- HgGa₄As₄Se (space group R3m, No. 160): HSE06 calculated direct band gap 0.975 eV
- Ti₅Cu₃Al₂ (space group P3m1, No. 156): TM calculated bandgap energy 0.00 eV
- SnCd₃S₄ (space group Pm, No. 6): PET-OMat-S (machine-learned potential) volume per atom 27.5 Å^3/atom
- Nb₃Pt₂ (space group P6₃/mmc, No. 194): HSE06 volume per atom 19.1 Å^3/atom
- PbAg₂AlSe₄ (space group I222, No. 23): LDA near-Fermi-level density of states (DOS, window half-width ≈ 0.2 eV) 0.294 states/eV per atom
- NbZrW2C4 (space group P2/m): r2SCAN+SOC near-Fermi-level density of states (DOS, window half-width ≈ 0.2 eV) 0.338 states/eV per atom
- Ga₈Se₅S₃ (space group P3m1, No. 156), (0001) plane strained biaxially by -1%: HSE06@PBE calculated direct band gap 2.233 eV
- GdAsO₄ (space group I4₁/a, No. 88), keeping the GdTaO₄ lattice: HSE12 max. atomic spin moment m_s 6.965 μ_B
- CsCl-type PuTe: HSEsol max. atomic spin moment m_s 5.657 μ_B
- MoSnSSe₃ (space group Cm, No. 8), keeping the HfSnSSe₃ lattice: r2SCAN+rVV10 near-Fermi-level density of states (DOS, window half-width ≈ 0.2 eV) 0.394 states/eV per atom
- Fe₂Si (space group P3̄m1, No. 164), (0001) plane strained biaxially by -1%: MS1 (remark: doubtful) calculated bandgap energy 0.00 eV
- Ta₂WFe (space group P4/mmm, No. 123), spin-restricted: WC (remark: doubtful: it includes the strain energy of another functional's geometry) total energy with respect to the ferromagnetically initialised solution 0.48 meV per Fe atom
- InGa3As2Bi2 (space group Pmm2): r2SCAN ΔE_f -0.16 eV per atom
- Au₇Co (space group Fm3̄m, No. 225): PBEsol+SOC (remark: not the ground state) magnetization M 0.22 μB/atom
- Cu₂GeSSe₂ (space group Cmc2₁, No. 36): PET-MAD-S 1.6 (machine-learned potential) (remark: without LO-TO splitting) ω_max(Γ) 311 cm^-1
- Hf2Ti2SnS10 (space group C2/m): r2SCAN+D3(BJ) shortest Sn nearest-neighbour distance 2.525 Å, largest Sn–ligand distance in the first coordination shell 2.590 Å